First-principles data

Task: estimate the r2SCAN+rVV10 result for YAg2NaCl6 [R3].
Answer: ΔE(VB1–VB2) 0.00 eV